With r2SCAN+rVV10, we obtain for a (10-14)-oriented surface of praseodymium indium telluride Pr2InTe (R-3m) a vacuum work function of 3.62 eV.
With r²SCAN, we obtain for La7Ni3 (P63mc) a modulus of rigidity of 6 GPa and a tensile modulus of 17 GPa.
With LDA, we obtain for a (0001)-oriented surface of hafnium tantalum aluminum carbide HfTaAlC (P-6m2) a surface energy γ of 2.13 J/m2.
With HSE06, we obtain for lead tellurite (P41) a calculated bandgap energy of 3.82 eV.
With r2SCAN, averaged at 300 K, over all directions, we obtain for aluminum selenide (Cc) an average hole effective mass of 1.41 mₑ.
Calculations on the uranium zirconium nitride UZr2N3 (Pnma) with r²SCAN yield a volumetric mass density of 9.94 g/cm^3, an E_hull (compound itself excluded from the hull) of 43 meV atom⁻¹, a cohesive energy (E_coh) of 7.00 eV atom⁻¹ and a density of states at the Fermi level of 0.42 per eV per atom.
Calculations on the lithium scandium oxide Li4Sc2O5 (Cmmm) with r²SCAN yield a net magnetization of 0.00 μ_B/atom.
With r2SCAN+rVV10, we obtain for CdZnSe2 (R3m) an E_form of -0.75 eV atom⁻¹.
Calculations on Bi23TcTe24Se24 (Cm) with r²SCAN yield an E_form of -0.26 eV atom⁻¹.
With r²SCAN, we obtain for a (001)-oriented surface of Li4Pd3Ga intermetallic (Immm) a surface energy γ of 0.56 J/m2.
Calculations on a (11-20)-oriented surface of lithium bismuth tin telluride LiBiSn3Te5 (R3m) with HSE06, as a correction to r2SCAN+rVV10 (remark: a learned potential puts a cut that couldn't be used 0.16 J/m² lower) yield an ionization energy I from DFT-HSE06 of 4.42 eV and a depth of the HSE06 conduction band edge below the vacuum level at the most stable surface of 3.97 eV.
Calculations on Cu16OsMo7O32 (P1) with r²SCAN yield a volumetric mass density of 5.47 g/cm^3, an E_hull (compound itself excluded from the hull) of 53 meV atom⁻¹ and a cohesive energy (E_coh) of 4.88 eV atom⁻¹.
With PBEsol against the same mixture relaxed again, we obtain for InGe6Te8 (R-3) (compare: mixture) an E(compound) − E(competing-phase mixture) in PBEsol of 81 meV atom⁻¹.
Calculations on Bi7NiSb24S48 (Cm) with r2SCAN+rVV10 yield an E_form of -0.31 eV atom⁻¹.
With r²SCAN, we obtain for a (10-12)-oriented surface of calcium lanthanum carbide CaLa2C (P-3m1) a surface energy γ of 0.58 J/m2.
Calculations on a (71-1)-oriented surface of zirconium nitride Zr5N2 (C2/c) with PBEsol yield a surface energy γ of 2.14 J/m2.
Calculations on a (021)-oriented surface of Sr2Ni9Zn intermetallic (Cmmm) with r²SCAN yield a surface energy γ of 1.51 J/m2.
With r2SCAN+rVV10, we obtain for the (311) surface of Zr6Ru7Al16 (Fm-3m) a surface energy γ of 2.26 J/m2.
With r²SCAN, we obtain for the manganese iron germanide MnFe6Ge (Fm-3m) a volume of 12.0 A^3/atom.
Calculations on the cerium nickel boride CeNiB4 (I4/mmm) with r2SCAN+rVV10 (remark: metallic, and in good metals electrons carry most of the heat) yield an average sound velocity v_m of 5.42 km/s, a maximum speed of sound in any direction of 8.57 km/s, a slowest speed of sound in any crystal direction of 4.65 km/s, an acoustic impedance Z (polycrystal) of 51.9 MRayl and a minimum lattice thermal conductivity at 300 K (Cahill model) of 1.54 W/mK.
With r²SCAN, we obtain for a (211)-oriented surface of Ta4W5 intermetallic (I4/mmm) a vacuum work function of 4.37 eV.
Calculations on the scandium indium sulfide ScInS3 (I41/amd) with HSE06 with spin-orbit coupling yield an E_g,dir − E_g (HSE06+SOC) of 0.00 eV and a SOC-induced band gap narrowing (HSE06) of 0.02 eV.
With r²SCAN, we obtain for a (151)-oriented surface of TiGeSi (Cmcm) a vacuum work function of 4.27 eV.
With r²SCAN, we obtain for interstitial B in La3PbSn6 (Cmmm) a binding energy for single-B insertion of -1.71 eV, a volume change on inserting one B atom of 6.9 Å³ and a difference in total cell magnetic moment (with minus without one interstitial B atom) of 0.00 μ_B.
With r²SCAN, we obtain for the (111) surface of Sr2CaPd3O6 (Fmmm) a surface energy γ of 0.97 J/m2.
Calculations on the yttrium copper telluride Y4CuTe3 (Cmmm) with HSE06 yield a calculated bandgap energy of 0.00 eV.
With HSE06, we obtain for the cesium tantalum sulfide CsTaS3 (P63mc) a calculated bandgap energy of 1.18 eV.
Calculations on NbGeSb (P4/nmm) with RPA on RPBE's orbitals, for r2SCAN's lowest face yield a surface energy in the random phase approximation of 1.23 J/m2.
Calculations on the palladium sulfide Pd2S3 (Pmmn) with r2SCAN+rVV10 yield a net magnetization of 0.00 μ_B/atom.
With r²SCAN, we obtain for the yttrium iridium boride YIr2B2 (Fddd) a net magnetization of 0.00 μ_B/atom.
With r²SCAN, we obtain for CsCl-type ScIr a spin polarization P of the electric current (P < 0 for minority spin) of 0.00 %, a lowest plasma frequency ω_p along any direction of 3.62 eV, an ω_p (maximum over directions) of 3.62 eV, a ρλ of 29.3 10⁻¹⁶ Ω m², a resistivity–mean free path product along the most favorable axis of 29.3 10⁻¹⁶ Ω m² and a ρ_0λ along the worst transport axis of 29.3 10⁻¹⁶ Ω m².
Calculations on bismuth arsenide (R3m) with r2SCANh yield a calculated minimum direct band gap of 0.58 eV, a volumetric mass density of 8.22 g/cm^3 and an E_hull (compound itself excluded from the hull) of -16 meV atom⁻¹.